DFT results

Cu2PS4(101) slab (space group I-42m, tetragonal), 13.8 Å film by HSE06 → near-Fermi-level density of states (DOS, window half-width ≈ 0.2 eV) 0.645 states/eV per atom
vanadium ruthenium germanide (V5RuGe2) (space group P-4m2, tetragonal), substitutional Cu impurity at the Ru site (Cu_Ru), 1 in 4 by HISS → near-Fermi-level density of states (DOS, window half-width ≈ 0.4 eV) 0.409 states/eV per atom
intermetallic NbAu(100) slab (space group Cmme, orthorhombic), 3.6 Å film by HSEsol+SOC → work function 4.31 eV
Cd3Zn3S2Se4 (space group Cm, monoclinic) by PBE0 → theoretical maximum gap around the Fermi energy 2.796 eV, theoretical electronic gap between occupied and empty levels 2.796 eV
intermetallic IrRh4, (110)-oriented film, about 8 Å thick ({210} on the underlying cubic axes) by GGA-PBEsol → cell parameter a 3.788 Å, unit-cell edge length b 8.474 Å, ⟨dNN⟩ 2.594 Å, distance between the outermost atomic planes 7.372 Å
ullmannite-type IrBiTe(001) slab, 9.8 Å film by r²SCAN → ionization energy 4.66 eV
TlHgInBr3Cl3 (space group P1, triclinic) by DD-RSH-CAM → theoretical band gap 4.59 eV
TiCr2 (space group Fd-3m), Lu substituting for Ti, 1 in 8 by HSE06 → near-Fermi-level density of states (DOS, window half-width ≈ 0.4 eV) 0.468 states/eV per atom
SnSi5Ge6 (space group P2, monoclinic), neutral Sn antisite on the Ge site (Sn_Ge) (next to 4 Si), 24-atom cell, from the pure elements by GGA-PBEsol → defect formation energy 0.43 eV
alpha-Ti (space group P63/mmc), Pd substituting for Ti, 1 in 36 by HSE06 → substitution energy E_sub -0.74 eV
Sc2CuS2Te2O14 (space group P-1, triclinic) by r²SCAN (remark: doubtful: a reported test of magnetic order or of stability may not show what is said of it) → direction-averaged hole mass mh (harmonic mean) 5.451 m₀
Ta2Si (space group I4/mcm), Be substituting for Si, 1 in 8 by HSE03 → near-Fermi-level density of states (DOS, window half-width ≈ 0.4 eV) 0.455 states/eV per atom